Task: estimate the rev-vdW-DF2 result for dissociation of adsorbed Rh(CO) into Rh* and CO* on Rh(100) (remark: this method puts whole depositions too far uphill).
Answer: reaction energy (each species adsorbed separately) -0.11 eV